Crystal; System; Functional; Remark; Theoretical E_gap (counting any defect levels) [eV]
Y,Ti-codoped polar orthorhombic (Pca2_1) ZrO2 with Y on 6.25% and Ti on 3.12% of the cation sites and compensating vacancies on 1.56% of the O sites; stress-free, one quasi-random Zr29Y2TiO63 cell; HSE06 on r²SCAN+rVV10 geometries; not checked against measurements; 4.38
antipolar orthorhombic (Pbca) ZrO2 with Al on 6.25% of the cation sites and compensating vacancies on 1.56% of the O sites; clamped to the polar phase's (111) plane at +2% biaxial strain, in its own lowest orientation, one quasi-random Zr30Al2O63 cell; HSE06 on r²SCAN+rVV10 geometries; not checked against measurements; 5.16